the gas-phase reaction TeH(OSiMe3) → TeH + OSiMe3; PBE0-D3(BJ); length of the Te-O bond to the dissociating ligand before dissociation: 1.950 Å; cumulative Wiberg-Mayer bond order of the leaving ligand to the remaining fragment: 0.81; compliance-based force constant of the bond that breaks: 329 N/m; Σq_Bader over the atoms of the leaving ligand, reactant state: -0.57 e; electronic dissociation energy with fragments kept at their geometries in the reactant: 281 kJ mol⁻¹
beta-silicon nitride, C_i, charge +1, spin 1/2, about C1 symmetry, nucleus: C with 2 N at 1.36 to 1.50 Å and 1 Si at 1.82 Å, part of the defect and with the most spin; r²SCAN on HSE06 geometries (remark: in a test radical the isotropic part was over 25% off the all-electron value); carbon-13 contact hyperfine coupling: 157 MHz; dipolar part of the ¹³C hyperfine interaction, (A∥ − A_iso)/2: 74.8 MHz